DFT results

the gas-phase dissociative ionization e⁻ + GeH3I → GeH3 + I⁺ + 2 e⁻
functional: r2SCAN-D4//ωB97X-D3(BJ)
remark: not checked against measurements
0 K thermochemical threshold energy: 13.17 eV

electron-induced heterolytic cleavage RuOI2 → RuOI⁺ + I⁻ in the gas phase
functional: r2SCAN-D4//ωB97X-D3(BJ)
remark: not checked against measurements; a ground state's spin is unsure
0 K thermochemical threshold energy: 8.44 eV

gas-phase ion-pair formation e⁻ + WF5(OSiMe3) → WF4(OSiMe3)⁺ + F⁻ + e⁻
functional: r2SCAN-D4//ωB97X-D3(BJ)
remark: not checked against measurements
0 K thermochemical threshold energy: 9.11 eV

the gas-phase dissociative electron attachment e⁻ + MoCpMe(CO)3 → MoCp(CO)3⁻ + CH3
functional: r2SCAN-D4//ωB97X-D3(BJ)
remark: not checked against measurements
0 K thermochemical threshold energy: -0.88 eV